- Au₅W₃ (space group Im3̄m): PET-OMat-S (machine-learned potential) enthalpy of formation 0.69 eV per atom
- zinc blende SiGe: SevenNet-l3i5 (machine-learned potential) cell volume per atom 21.9 Å³ per atom